DFT results

## amorphous In-Ga-Zn oxide (In:Ga:Zn = 2:1:3), In atom (bonded to 7 O; to 6 O without the defect; 3.96 Å from the defect) at interstitial H (charge -1; as a hydroxyl; nearest metals Zn at 2.4 Å, Ga at 2.5 Å, In at 2.7 Å, In at 2.7 Å and In at 2.7 Å)
HSE06 on r2SCAN geometries results
remark: such values missed their lab check, which had only other elements; a learned potential made the glass; metals trap two of the electrons, and in HSE06 such forms are almost never as stable as charge +1; includes a lasting rearrangement of the glass
quadrupole coupling C_Q of ¹¹⁵In: -262 MHz

## SiO2 on Si0.5Ge0.5(001) strained to Si, Ge atom (bonded to 2 Si at 2.38 Å and 2 Ge at 2.41 to 2.42 Å; 9.0 Å into the Si0.5Ge0.5 from the interface) in a stack
r2SCAN ΔSCF on HSE06 geometries results
remark: atoms' shifts narrowly missed their lab check; one small model of the interface; the alloy is an ordered stand-in
core-level Ge 2p binding-energy shift (relative to the mean line inside the Si0.5Ge0.5): -0.01 eV

## amorphous organosilicate dielectric (SiCOH) with a CH<sub>2</sub> bridge fraction of 0.25 (model composition Si<sub>32</sub>C<sub>16</sub>O<sub>48</sub>H<sub>32</sub>), reaction Si-O + HCl → Si-Cl + H-O of one molecule with one Si-O bond, for a single site chosen for its low-energy product, bond length 1.63 Å, the Si under attack bound to 3 O and 1 C and the departing O to 2 Si at 148° to that bond
r2SCAN+rVV10 results
remark: this method missed its lab check on reaction energies; the glass is a bond-switching model
free energy of reaction (each gas at 1 bar, 25 °C): 0.65 eV
free energy of reaction (each gas at 1 bar, 400 °C): 1.22 eV
free energy of reaction (each gas at 1 bar, 900 °C): 1.95 eV

## isolated neutral He–Rh diatomic system, lowest state found, impact parameter b = 0, vs. E<sub>cm</sub>
scalar-relativistic CCSD(T) results
remark: not checked against measurements
distance of closest approach (at 1 eV): 1.488 Å
distance of closest approach (at 10 eV): 1.069 Å
distance of closest approach (at 30 eV): 0.854 Å
distance of closest approach (at 100 eV): 0.622 Å
distance of closest approach (at 300 eV): 0.4404 Å
distance of closest approach (at 1000 eV): 0.2701 Å

## a-SiO<sub>2</sub> (4.1 OH/nm²), intact adsorbed benzotriazole, adsorption density 0.69 nm⁻²
r2SCAN on r2SCAN+rVV10 geometries results
remark: one small patch, and a learned potential made the glass; the surface is metastable, as it has a lower form
shift of the vacuum level by the adsorbate (relative to the adsorbate-free surface): 0.33 eV

## SiBr<sub>2</sub>I<sub>2</sub>* → SiBr<sub>2</sub>I* + I* on the Si-terminated (10-11) surface of hexagonal MoSi<sub>2</sub>
optB88-vdW//rev-vdW-DF2 results
remark: the same calculation in rev-vdW-DF2 missed its lab check; the surface itself rearranges; no saddle, as the path falls straight to the products
energy of the proposed path's top above the adsorbed reactant: 0.14 eV
energy of the proposed path's top relative to the gas-phase reactant: -0.66 eV

## amorphous In<sub>2</sub>O<sub>3</sub>, In atom (bonded to 5 O at 2.05 to 2.22 Å), pristine structure from quench run 2
HSE06 on r2SCAN geometries results
remark: such values missed their lab check, which had only other elements; a learned potential made the glass
quadrupole coupling C_Q of ¹¹⁵In: 360 MHz

## a-Si<sub>3</sub>N<sub>4</sub> surface bearing 4.3 NH<sub>2</sub> groups and 4.3 NH groups per nm², reaction N-H* + Hf(NMe2)4 → N-Hf(NMe2)3* + HNMe2 (Hf(NMe2)4 = tetrakis(dimethylamido)hafnium) at a full inhibitor layer of 1,2,4-triazole (bound by triazole + NH2* → C2H2N3* + NH3; 3.4 per nm²), less one molecule per cell,, 1.16 nm² surface unit cell, gas-phase pressure of 10 Pa
transition-state theory on ωB97M-V//r2SCAN+rVV10 results
remark: not checked against measurements; its edge-sharing tetrahedra may be unusually reactive; one patch of a glass that a learned potential made; the slab has a lower form; with estimated vibrations
Arrhenius activation energy of the reaction from the adsorbed state (250 °C): 1.34 eV
log10 of the rate constant of the reaction from the adsorbed state in s⁻¹ (250 °C): 0.2
log10 of the reverse rate constant in s⁻¹ (250 °C): 12.5
log10 of the reaction probability per collision (250 °C): -7.7

## free-standing 2H-MoTe<sub>2</sub> monolayer with an H interstitial inside the layer
dielectric-dependent range-separated hybrid r2SCAN results
remark: such values missed their lab check
transition level above valence band (+1/0): 1.09 eV
transition level below conduction band (+1/0): 0.81 eV
transition level relative to the vacuum level (+1/0): -4.31 eV

## tBuCOOH adsorbed on bare Cu2O(111), non-dissociative adsorption, θ = 0.81 nm⁻²
r2SCAN+rVV10 results
net Bader charge on the adsorbate: 0.02 e
vacuum level shift on adsorption: -0.64 eV

## tetragonal (P42/nmc) Hf0.5Zr0.5O2 with La on 6.25% of the cation sites and compensating vacancies on 1.56% of the O sites, stress-free, one quasi-random Hf15Zr15La2O63 cell
DFT-LDA results
remark: the same calculation in r2SCAN+rVV10 missed its lab check
mean static permittivity (at fixed strain): 61.1
lowest principal static permittivity (at fixed strain): 22.7
middle principal static permittivity (at fixed strain): 57.4
highest principal static permittivity (at fixed strain): 103.1

## gaseous Ru(MeCp), name: (methylcyclopentadienyl)ruthenium
r2SCAN-D4//ωB97X-D3(BJ) results
remark: not checked against measurements; a ground state's spin is unsure
adiabatic electron affinity: 0.64 eV
anion vertical detachment energy: 0.62 eV

## Ge (Fd-3m), in shear on (111) along [-1-12], other stresses relaxed
r2SCAN meta-GGA results
remark: past the first instability in r2SCAN
lowest phonon frequency (over a small supercell's wavevectors without the translations, negative if imaginary, at 24.5% shear strain): 1.62 THz

## 5-layer stack of MoS2 in AbA BcB CbC AcA CaC stacking, anion positions in capital letters, lowest atomic plane first
DFT-LDA results
remark: not checked against measurements
computed band gap: 0.8 eV

## gas-phase reaction Si(CH3)3(N(C(CH3)(NCH3))(CH3)) → HMe-amd + Si(CH2)(CH3)2, HMe-amd: N,N'-dimethylacetamidine
CCSD(T)//PBE0-D3(BJ) results
remark: not checked against measurements
reaction enthalpy at 298 K: 264.1 kJ/mol

## intermediate in the aqueous cleavage of the Si-Si bond of Si(SiH3)F2-SiH3 (a cluster model of silicon) by two HF, 3 further explicit waters, etchant at 1 mol/L, its parts already together, associative path; at this point: adduct
B3LYP-D4/C-PCM results
Si-Si distance (bond to the leaving group): 2.349 Å

## low-density a-InGaZnO<sub>4</sub> (ρ = 5.53 g/cm³), O atom (neighbours Ga at 1.83 Å (which has 4 O), In at 2.07 Å (5 O), In at 2.27 Å (5 O); 2.6 Å from the defect) at interstitial H (charge -1; as H on metal; nearest metals In at 1.9 Å, In at 2.0 Å, In at 3.6 Å, In at 3.7 Å and In at 3.7 Å)
LAK ΔSCF on r2SCAN geometries results
remark: not checked against measurements; a learned potential made the glass; usually not the lowest form at this charge; without the cell's charged background, about 0.2 eV higher per unit of positive charge
core-level O 1s binding-energy shift (relative to its element's mean in the defect-free film): -0.62 eV

## substitutional Hf on the W site next to Se vacancy in freestanding 2H-WSe<sub>2</sub> monolayer
rev-vdW-DF2 results
remark: not checked against measurements
formation energy when neutral (from hcp Hf, bcc W and solid Se): 1.79 eV

## heavily doped InGaZnO<sub>4</sub> (R3m) in which 3.1×10²¹ tungsten atoms per cm³ replace 25% of the indium atoms, Ga and Zn on separate crystal planes, periodically arranged neutral dopants, cell fixed to the undoped r2SCAN one, spin-orbit interaction omitted
HSE06 on r2SCAN geometries results
remark: not checked against measurements; dopant states pin the Fermi level, so the carrier count is an estimate
band velocity relative to the undoped band's (corrected for the array's band folding, conduction band, at the level that one electron per dopant would reach): 0.97
spectral weight kept by the unfolded band (conduction band, at the level that one electron per dopant would reach): 94 %
share of the band on W (conduction band, at the level that one electron per dopant would reach): 2.7 %
share of the band on the replaced atom before doping (conduction band, at the level that one electron per dopant would reach): 5.7 %

## gaseous GaH2Cl, name: chlorodihydridogallium
binary-encounter-Bethe (BEB) theory on Hartree-Fock orbitals with an ωB97M-V threshold results
remark: not checked against measurements
total electron-impact ionization cross section at 100 eV: 6.68 Å²
total electron-impact ionization cross section at 200 eV: 5.30 Å²
total electron-impact ionization cross section at 500 eV: 3.23 Å²
total electron-impact ionization cross section at 1000 eV: 2.03 Å²

## bare Ru(0001) slab, bis(ethylcyclopentadienyl)ruthenium adsorbed on a full inhibitor layer of 1,2-ethanedithiol (bound by ethanedithiol → C2H5S2* + ½ H2; 3.2 per nm²), less one molecule per cell,, slab cell with a surface area of 1.57 nm²
r2SCAN+rVV10 results
shortest distance from the molecule's H to the surface's Ru: 2.97 Å
height of the precursor's Ru above the undisturbed layer's top heavy atom: 1.4 Å
net Bader charge of the adsorbed molecule: -0.09 e

## 2H-AlN, boron–vacancy defect pair (BAl–VAl), defect charge -2, electron spin 1/2, point symmetry ~C1
HSE06 hybrid DFT results
net spin on all the Al atoms: 0.01 electrons
net spin on all the B atoms: -0.01 electrons
net spin on all the N atoms: 1.00 electrons

## reaction ZrOBr<sub>2</sub>(g) + e⁻ → ZrOBr⁻(g) + Br(g)
CCSD(T)//ωB97X-D3(BJ) results
remark: not checked against measurements
thermochemical threshold energy at 0 K: 2.68 eV

## the gas-phase dissociative ionization e⁻ + HfCl3(OtBu) → HfCl2(OtBu) + Cl⁺ + 2 e⁻
B2GP-PLYP-D3(BJ)//ωB97X-D3(BJ) results
remark: not checked against measurements
thermochemical threshold energy at 0 K: 18.23 eV